Simulation summary

rutile tin(IV) oxide, indium-hydrogen pair (In_Sn–H_i), charge state +1, total spin 1/2, approximate point group C1 by PBEsol on HSE06 geometries -> net spin on all the H atoms 0.00 electrons, net spin on all the In atoms 0.00 electrons, net spin on all the O atoms 1.03 electrons, net spin on all the Sn atoms -0.03 electrons